{"compound": "one Cl2 molecule on free-standing monolayer 1H-MoS2 with a vacancy of one Mo and all its six S neighbours", "method": "RPBE-D3(0) on r²SCAN+rVV10 geometries", "remark": "r2SCAN+rVV10 missed its lab check on the few such cases measured; the empty opening is metastable; one such state, which may not be the lowest", "E(dissociated, chemisorbed) − E(free gas + sheet) [eV]": -6.09}